With HISS, we obtain for a two-dimensional (2D) nanosheet of NiV2F12 (P-1, triclinic) (2-layer slab) a largest on-site spin moment of 1.812 Bohr magnetons.
With HSE06, we obtain for TiBiAl2O6 (R3, rhombohedral) a largest on-site spin moment of 0.891 Bohr magnetons.
With optB86b-vdW+U, we obtain for LiNi2IO6 (R3, rhombohedral) a largest on-site spin moment of 1.778 Bohr magnetons.
Calculations on a calcium atom occupying a molybdenum lattice site in 2H-molybdenum diselenide (12.5% Ca-doped) with rVV10 yield a largest on-site spin moment of 0.423 Bohr magnetons.